Simulation summary

- carbon (space group Fd-3m, #227), K interstitial, in the growth that favours it most, with chemical potentials relative to the elements of -0.47 eV for K: r²SCAN with HSE06 band edges (remark: a lower state may be missing; not converged with the cell's size; not checked against measurements) defect formation energy at the valence band maximum (q = +1) 25.81 eV, defect formation energy at the valence band maximum (q = 0) 28.58 eV, midgap formation energy 28.46 eV
- Hf0.5Zr0.5O2/SiO2/Si(001), O atom (bonded to 1 Si at 1.67 Å, 1 Hf at 2.01 Å and 1 Zr at 2.36 Å; at the SiO2/Hf0.5Zr0.5O2 interface nearest the channel's upper face) in a stack: DFT-HSE06 (remark: one small model of the interface) ground-state IAO charge of O -0.85 e